formula & space group & case & method & remark & result \\
\hline
3R-molybdenum(IV) sulfide & - & iron interstitial & HSE & a lower state may be missing; this method missed its lab check on levels & 0–0 transition energy for electron capture starting from charge state +2 0.94 eV; Franck–Condon relaxation energy on electron trapping by the +2 charge state 0.02 eV; PL peak position for radiative electron capture by the +2 charge state 0.92 eV; PL FWHM (300 K, electron capture, initial charge +2) 0.08 eV \\
CH/TiSi(210) (Si termination, lattice parameters b < c < a) & - & - & rev-vdW-DF2 & this method missed its lab check & E_f (vs. CH4(g), H2(g)) 1.19 eV \\
carbon & Fd-3m & substitutional chlorine, charge +1, spin 1, about C2v symmetry & HSE & such values missed their lab check; not corrected for spin contamination & electron spin dipole-dipole part of the fine-structure parameter D 3799 MHz; magnitude of the spin-spin contribution to the fine-structure parameter E 1029 MHz \\
cobalt metal & Fm-3m & freestanding NW (wire axis ∥ [110], D = 0.46 nm), temperature 300 K, axial current flow, 4 atoms in the 1D unit cell & RPBE on rescaled PBEsol geometries & not checked against measurements & ballistic conductance at -0.2 eV relative to the Fermi level 3.30 G₀; ballistic conductance at -0.1 eV relative to the Fermi level 3.63 G₀; ballistic conductance at +0.1 eV relative to the Fermi level 4.02 G₀; ballistic conductance at +0.2 eV relative to the Fermi level 3.14 G₀ \\